DFT results

Li₂HgGeS₂Se₂ in Fmm2, +1% biaxial strain in the (001) plane by WC -> calculated E_g 1.12 eV
Pb3Zn2CdS3Se3 in Cm by AK13 -> calculated E_g 2.09 eV